DFT results

- rhombohedral Al5N2P2As (space group R3m), (11-20) facet, 5.4 Å film: RPBE ionization potential 4.94 eV
- WMoSe2Te2 (space group P-6m2), neutral W vacancy, 24-atom cell, from the pure elements: DFT (LDA) (remark: doubtful: it includes the strain energy of another functional's geometry) defect formation energy 4.72 eV